Simulation summary

compound	space group	system	functional	remark	result
Li$_8$SnO$_6$	R$\bar{3}$	+2% biaxial strain in the (10-10) plane	PBE+D3(BJ)	doubtful	hole effective mass m$_h$* harmonically averaged over directions 1.849 mₑ
Al$_3$V$_3$N$_8$	P$\bar{6}$	-0.8% uniaxial strain along [1-100]	GGA-PBEsol	-	elastic strain energy 0.265 meV/atom; uniaxial stress σ (positive in tension) -0.827 GPa
Cs2NiO2	I4/mmm	-	WC	-	magnetic moment 0.40 Bohr magnetons per atom
NbW$_5$IrPt	Pmm2	-	PET-OMat-S (machine-learned potential)	without LO-TO splitting	highest Γ-point phonon frequency 310 cm^-1
PbSnNCl	R3m	-	r2SCAN+D3(BJ)	-	electronic density of states near the Fermi level (within about 0.2 eV) 0.159 states/eV per atom
Pt2BeGe	Fm-3m	-	r²SCAN	-	formation energy from the elements -0.27 eV/atom
In$_6$PAs$_4$Sb	Pm	+1% biaxial strain in the (001) plane	r²SCAN	-	longest As bond length in the first coordination shell 2.711 Å; (001) out-of-plane strain -0.574 %
Ag$_3$Au$_3$Sn$_2$	Pm	-	GGA-PBEsol	-	electronic density of states near the Fermi level (within about 0.2 eV) 0.277 states/eV per atom